Calculated properties

When HfZrO4 (P-4m2) (+3% shear strain between [001] and [110]) is calculated with DFT-PBEsol, the mean nearest-neighbor separation is 2.064 angstrom, the shortest Zr nearest-neighbour distance is 2.070 angstrom and the maximum distance from Zr to its first-shell neighbors is 2.073 angstrom.